DFT results

Compound, Space group, Case, Functional, Remark, Result
β-Si3N4, P63/m, "Al on Si's site next to B on Si's site, in its lowest form at each charge", r²SCAN, not checked against measurements, lowest principal elastic dipole moment at charge 0 (positive sign: defect expands the lattice) -17.6 eV; intermediate eigenvalue of the elastic dipole tensor in charge state 0 (positive for lattice expansion) 1.1 eV; largest eigenvalue of the defect force-dipole tensor at charge 0 (positive when the defect expands the lattice) 13.9 eV
rutile GeO2, "P42/mnm, no. 136", "interstitial K atom, ground-state configuration along the migration path", PBEsol, not checked against measurements, "min eig(P_ij), elastic dipole tensor, q = +1, E_F − E_VBM = 0 (positive for expansion) 13.1 eV; second-largest principal value of the elastic dipole tensor P_ij at q = +1 with the Fermi level at the valence band edge (positive sign for expansion) 39.4 eV; maximum eigenvalue of the elastic dipole tensor P_ij for q = +1 and E_F = E_VBM (positive = expansive) 39.4 eV"
alpha-quartz O2Si, "P3221, no. 154", "F–Hf complex (F_O–Hf_Si), most favourable atomic arrangement for each defect charge", DD-r2SCAN, not checked against measurements, "min eig(P_ij), elastic dipole tensor, q = +1, E_F − E_VBM = 0 (positive for expansion) -3.5 eV; second-largest principal value of the elastic dipole tensor P_ij at q = +1 with the Fermi level at the valence band edge (positive sign for expansion) 1.5 eV; maximum eigenvalue of the elastic dipole tensor P_ij for q = +1 and E_F = E_VBM (positive = expansive) 7.2 eV"
C, Fd-3m, "O on C's site next to a vacancy of C, in its lowest form at each charge", HSE06, the spin is unsure, "min eig(P_ij), elastic dipole tensor, q = -1, E_F − E_VBM = 0 (positive for expansion) -5.5 eV; second-largest principal value of the elastic dipole tensor P_ij at q = -1 with the Fermi level at the valence band edge (positive sign for expansion) 5.8 eV; maximum eigenvalue of the elastic dipole tensor P_ij for q = -1 and E_F = E_VBM (positive = expansive) 19.6 eV"
alpha-Al2O3, "R-3c, no. 167", "Cl–Zr complex (Cl_O–Zr_Al), most favourable atomic arrangement for each defect charge", DD-r2SCAN, the spin is unsure; the supercell may bias an open shell's anisotropy; not checked against measurements, lowest principal elastic dipole moment at charge 0 (positive sign: defect expands the lattice) 31.0 eV; intermediate eigenvalue of the elastic dipole tensor in charge state 0 (positive for lattice expansion) 44.4 eV; largest eigenvalue of the defect force-dipole tensor at charge 0 (positive when the defect expands the lattice) 51.1 eV
4H-SiC, P63mc, "Al on Si's site next to interstitial F, in its lowest form at each charge", DD-r2SCAN, the pair may not be bound; not checked against measurements, "min eig(P_ij), elastic dipole tensor, q = -2, E_F − E_VBM = 0 (positive for expansion) 14.7 eV; second-largest principal value of the elastic dipole tensor P_ij at q = -2 with the Fermi level at the valence band edge (positive sign for expansion) 15.6 eV; maximum eigenvalue of the elastic dipole tensor P_ij for q = -2 and E_F = E_VBM (positive = expansive) 25.2 eV"
alpha-Ge, -, "In–H complex (In_Ge–H_i), most favourable atomic arrangement for each defect charge", DD-r2SCAN, -, lowest principal elastic dipole moment at charge 0 (positive sign: defect expands the lattice) 8.6 eV; intermediate eigenvalue of the elastic dipole tensor in charge state 0 (positive for lattice expansion) 9.4 eV; largest eigenvalue of the defect force-dipole tensor at charge 0 (positive when the defect expands the lattice) 10.5 eV
orthorhombic HfO2, "Pca21, no. 29", "N–N complex (N_O–N_O), most favourable atomic arrangement for each defect charge", HSE06, the spin is unsure; not checked against measurements, "min eig(P_ij), elastic dipole tensor, q = +2, E_F − E_VBM = 0 (positive for expansion) 5.0 eV; second-largest principal value of the elastic dipole tensor P_ij at q = +2 with the Fermi level at the valence band edge (positive sign for expansion) 9.9 eV; maximum eigenvalue of the elastic dipole tensor P_ij for q = +2 and E_F = E_VBM (positive = expansive) 17.5 eV"